DFT results

orthorhombic Sn₇Ti₃O₂₀ (Cmmm)
functional: DFT-r2SCAN
energy above competing phases: 22 meV/atom
cohesive energy: 5.41 eV/atom

cubic magnesium telluride (MgTe) (F4̄3m)
functional: r2SCAN+rVV10
energy above competing phases: -494 meV/atom

ZnRh2O4 (Fd-3m)
functional: DFT-r2SCAN
energy above competing phases: -37 meV/atom

hexagonal HfNi₂Sb (P6₃/mmc)
functional: DFT-r2SCAN
remark: with spin-orbit coupling
energy above competing phases: 54 meV/atom